1. sodium lanthanum titanate (NaLaTi2O6) in R3, neutral Ti on the La site, relative to the pure elements, supercell of 40 atoms: HSE06 hybrid DFT (remark: doubtful: it includes the strain energy of another functional's geometry) defect formation enthalpy ΔHf 3.02 eV